| Formula | Case | Functional | Remark | Result |
|---|---|---|---|---|
| decomposition of adsorbed cyclo[CH(SiH)CHCHCHCH] to surface-bound cyclopentadienyl and SiH on the silicon-terminated (021) face of C49-TiSi2 (lattice constants a < c < b) | - | RPBE//rev-vdW-DF2 | - | activation barrier from the adsorbed reactant 0.50 eV |
| *NC(O)O → *CO2 + *N over Cu(111) | - | RPBE//rev-vdW-DF2 | - | activation barrier from the adsorbed reactant 0.43 eV |
| the reaction BC* → B* + C* on Al/Sc-terminated Al3Sc(111) | - | rev-vdW-DF2 | this method missed its lab check | activation barrier from the adsorbed reactant 1.02 eV |
| the reaction CH2C(C)CH* → CH2CC* + CH* on Ru(10-11) | - | rev-vdW-DF2 | this method missed its lab check | activation barrier from the adsorbed reactant 0.66 eV |
| reaction SiH3OCH(CH2N(CH3)2)(CH3)* → dmap* + SiH3* on Ni/Si-terminated NiSi(010) (axes b < a < c) | dmap: 1-dimethylamino-2-propoxide | optB88-vdW//rev-vdW-DF2 | the same calculation in rev-vdW-DF2 missed its lab check; the saddle has no imaginary mode on a rigid slab; the barrier may be too low, as DFT didn't follow the whole path; it probably has a faster way to split; the top lies below the separated reactants or products | activation barrier from the adsorbed reactant -0.05 eV; energy of the transition state relative to the gas-phase reactant -1.56 eV |
| SiH3I(ads) → SiH2I(ads) + H(ads) on Si-terminated Mo3Si(110) | - | RPBE//rev-vdW-DF2 | it probably has a faster way to split; the top lies below the separated reactants or products | activation barrier from the adsorbed reactant 0.15 eV; energy of the transition state relative to the gas-phase reactant -0.80 eV |
| dissociation of adsorbed (CH3)2NNH2 into adsorbed CH3N(CH3)NH and H on the N/Ti-terminated TiN(100) surface | - | r²SCAN+rVV10//rev-vdW-DF2 | the same calculation in rev-vdW-DF2 missed its lab check | activation barrier from the adsorbed reactant 0.67 eV; energy of the transition state relative to the gas-phase reactant -0.63 eV |
| C2H2* → 2 CH* on Al-terminated Al3Ta(110) | - | optB88-vdW//rev-vdW-DF2 | the same calculation in rev-vdW-DF2 missed its lab check | activation barrier from the adsorbed reactant 0.84 eV; energy of the transition state relative to the gas-phase reactant -0.91 eV |
| SiHCl3(ads) → SiCl3(ads) + H(ads) on Si-terminated tetragonal MoSi2(112) | - | RPBE//rev-vdW-DF2 | the reactant is unbound in this method, so this means little | activation barrier from the adsorbed reactant 0.67 eV |
| reaction AlH(N(CH3)3)* → Al(N(CH3)3)* + H* on Al-terminated Al3Ti(110) | - | optB88-vdW//rev-vdW-DF2 | the same calculation in rev-vdW-DF2 missed its lab check; the saddle has no imaginary mode on a rigid slab | activation barrier from the adsorbed reactant 0.49 eV |
| reaction Al(CH2CHCH2)(N(CH3)2)* → Al(N(CH3)2)* + CH2CHCH2* on Al/Co-terminated CoAl(110) | - | optB88-vdW//rev-vdW-DF2 | the same calculation in rev-vdW-DF2 missed its lab check | activation barrier from the adsorbed reactant 0.28 eV |
| reaction MoCp(CO)2(NO)* → MoCp(CO)(NO)* + CO* on Mo(110) precovered with 11.4 O per nm² | in-plane cell area 1.75 nm² | r²SCAN+rVV10//rev-vdW-DF2 | the same calculation in rev-vdW-DF2 missed its lab check on clean surfaces' barriers; the layer rearranges into a higher form than its reference, and a lower one may exist; the layer has a lower arrangement that the search missed; the barrier may be too high, as the path starts above the reactants' lowest state | activation barrier from the adsorbed reactant 1.12 eV; reverse activation barrier from the separately adsorbed products 2.03 eV |
| dissociation of adsorbed CH2CHCH2 into adsorbed CH2CHCH and H on the Al/Ni-terminated NiAl(110) surface | - | RPBE//rev-vdW-DF2 | - | activation barrier from the adsorbed reactant 1.09 eV |
| N(CH3)3(ads) → CH3N(CH2)CH3(ads) + H(ads) on Al-terminated γ-TiAl(110) | - | r²SCAN+rVV10//rev-vdW-DF2 | the same calculation in rev-vdW-DF2 missed its lab check; the slab's lower magnetic state isn't used | activation barrier from the adsorbed reactant 1.67 eV; energy of the transition state relative to the gas-phase reactant 0.52 eV |
| reaction RhCp(CO)2* → RhCp(CO)* + CO* on Rh(111) precovered with 3.8 NH per nm² | in-plane cell area 1.57 nm² | optB88-vdW//rev-vdW-DF2 | the same calculation in rev-vdW-DF2 missed its lab check on clean surfaces' barriers | activation barrier from the adsorbed reactant 0.29 eV; energy of the transition state relative to the gas-phase reactant -2.62 eV; energy of the transition state less that on the clean surface, both relative to the gas 0.50 eV |
| the reaction SiClF2* → SiF2* + Cl* on Si-terminated NiSi2(111) | - | r²SCAN+rVV10//rev-vdW-DF2 | the same calculation in rev-vdW-DF2 missed its lab check | activation barrier from the adsorbed reactant 0.90 eV |
| the reaction star-C4* → CCC* + C* on Si-terminated PtSi(011) (axes b < a < c) | star-C4: three bare carbon atoms around a fourth | r²SCAN+rVV10//rev-vdW-DF2 | the same calculation in rev-vdW-DF2 missed its lab check; the surface itself rearranges | activation barrier from the adsorbed reactant 0.69 eV |
| CH3C(CH2)CH3(ads) → CH3C(CH2)CH2(ads) + H(ads) on Al-terminated RuAl(100) | - | optB88-vdW//rev-vdW-DF2 | the same calculation in rev-vdW-DF2 missed its lab check | activation barrier from the adsorbed reactant 1.08 eV; energy of the transition state relative to the gas-phase reactant 0.15 eV |
| SiH* ⟶ H* + Si* dissociation on the Si-terminated (10-12) facet of TaSi2 | - | r²SCAN+rVV10//rev-vdW-DF2 | the same calculation in rev-vdW-DF2 missed its lab check | activation barrier from the adsorbed reactant 0.60 eV |
| reaction Co(iPr-amd)2* → Co(CH3CH(CH3)NC(CH3)NC(CH3)CH3)(iPr-amd)* + H* on Co/Si-terminated CoSi(100) | iPr-amd: N,N'-diisopropylacetamidinate | r²SCAN+rVV10//rev-vdW-DF2 | the same calculation in rev-vdW-DF2 missed its lab check; the energy of spin polarization is rev-vdW-DF2's; close to its periodic image, so may depend on the cell's size; may be bound too weakly, as this method favours another spin; the slab's lower magnetic state isn't used | activation barrier from the adsorbed reactant 0.84 eV |
| reaction Ir(C2H4)2(Cp)* → Ir(cyclo[CCHCHCHCH])(C2H4)2* + H* on Si-terminated IrSi(011) (axes b < a < c) | - | r²SCAN+rVV10//rev-vdW-DF2 | the same calculation in rev-vdW-DF2 missed its lab check; an adsorbed state has a lower form, perhaps behind a barrier | activation barrier from the adsorbed reactant 0.57 eV |
| CH2OH* → CH2* + OH* on Si-terminated Mo5Si3(110) | - | r²SCAN+rVV10//rev-vdW-DF2 | the same calculation in rev-vdW-DF2 missed its lab check | activation barrier from the adsorbed reactant 0.44 eV |
| Nb(CH3)2Cl2(ads) → Nb(CH3)2Cl(ads) + Cl(ads) on Si-terminated NbSi2(10-12) | - | rev-vdW-DF2 | this method missed its lab check; the surface itself rearranges; the barrier may be far too high, as the path may not begin at the reactant's lowest pose | activation barrier from the adsorbed reactant 0.74 eV |
| SiClCH3* → CH3* + SiCl* on Si-terminated CoSi2(111) | - | rev-vdW-DF2 | this method missed its lab check | activation barrier from the adsorbed reactant 1.36 eV |